Simulation summary

| Crystal | Symmetry | Case | Method | Theoretical largest energy gap near the Fermi level [eV] | Theoretical E_LUMO − E_HOMO [eV] |
|---|---|---|---|---|---|
| Ga2CS | R3m | - | PBE+D3(BJ) | 0.837 | 0.837 |
| ordered AlSe0.5S0.5 | P-6m2 | neutral sulfur vacancy defect, 32-atom host supercell | PBE0@PBE | 1.739 | 1.739 |